Calculated properties

r2SCAN + T-matrix gives a tungsten interstitial defect (W_i) in 4H-SiC (4H polytype, neutral) (remark: not checked against measurements) a minimum resonant phonon-scattering frequency, sharp or broad, from the phase shifts δ(ω) of 4.2 THz.